Simulation summary

SrLa2B15H2 [No. 139]; r²SCAN; difference in reflectivity between polarization directions at a wavelength of 633 nm: 2 points; ⟨ε2^inter⟩ (λ = 800–2500 nm): 13.6; volume-normalized absorption cross-section of a small spherical particle in water, averaged over λ = 700–1350 nm: 24.8 μm² per μm³; volume-normalized absorption cross-section of a small spherical particle in water, averaged over λ = 400–700 nm: 7.8 μm² per μm³
CaTi2O4 (calcium titanium oxide) [No. 63]; r²SCAN; difference in reflectivity between polarization directions at a wavelength of 633 nm: 23 points; ⟨ε2^inter⟩ (λ = 800–2500 nm): 8.2; volume-normalized absorption cross-section of a small spherical particle in water, averaged over λ = 700–1350 nm: 16.2 μm² per μm³; volume-normalized absorption cross-section of a small spherical particle in water, averaged over λ = 400–700 nm: 24.2 μm² per μm³
Be12SiB6 [No. 25]; r²SCAN; difference in reflectivity between polarization directions at a wavelength of 633 nm: 10 points; CIELAB a* − b*: 53
CsBa4SrTa3Nb3O18 [No. 25]; r²SCAN; difference in reflectivity between polarization directions at a wavelength of 633 nm: 8 points; CIELAB a* − b*: 40
Sr3LaGe4O12 [Im-3m]; r2SCAN+rVV10; difference in reflectivity between polarization directions at a wavelength of 633 nm: 0 points; ⟨ε2^inter⟩ (λ = 800–2500 nm): 0.0; volume-normalized absorption cross-section of a small spherical particle in water, averaged over λ = 700–1350 nm: 36.3 μm² per μm³; volume-normalized absorption cross-section of a small spherical particle in water, averaged over λ = 400–700 nm: 1.3 μm² per μm³
Ba5Bi6O18 [P321]; r²SCAN; difference in reflectivity between polarization directions at a wavelength of 633 nm: 0 points; ⟨ε2^inter⟩ (λ = 800–2500 nm): 0.5; volume-normalized absorption cross-section of a small spherical particle in water, averaged over λ = 700–1350 nm: 35.5 μm² per μm³; volume-normalized absorption cross-section of a small spherical particle in water, averaged over λ = 400–700 nm: 8.6 μm² per μm³
LiCu2Si (lithium copper silicide) [No. 225], wavelength: 633, thickness: 10; GGA-PBEsol; difference in reflectivity between polarization directions at a wavelength of 633 nm: 0 points; CIELAB a* − b*: 26
SeS [P4/nmm]; r2SCAN+rVV10; difference in reflectivity between polarization directions at a wavelength of 633 nm: 62 points